Compound & System & Method & Remark & Atoms-in-molecules (AIM) charge on C in the ground state [e] & net Bader charge of the core-ionized carbon atom, core-hole charge included [e] & Increase in the adsorbate's Bader electron population with the core hole (an overestimate of the charge transfer) \\
\hline
(0001) surface of AlN with three fluorine atoms for every four outermost aluminum atoms & C atom (bonded to 3 H and C; C-C 1.57 Å) of intact adsorbed ZnEt2, coverage 1.00 per nm² & r²SCAN on r²SCAN+rVV10 geometries & the slab has an unscreened polarization field; at best metastable, as a reacted form is lower; a bond of the surface opens & -0.04 & -1.08 & 0.16 \\